First-principles data

crystal  space group  functional  birefringence Δn  RI
LiHg2TaF8  P-1  HSE06, of the electrons alone, at long wavelengths  0.214  1.510
ClIPb  P6̄2m  r2SCAN, of the electrons alone, at long wavelengths  0.082  2.642
B₂Bi₂O₈Th  R3̄m  r2SCAN, of the electrons alone, at long wavelengths  0.070  2.380
LuO₈S₂Tl  P3̄  r2SCAN, of the electrons alone, at long wavelengths  0.010  1.673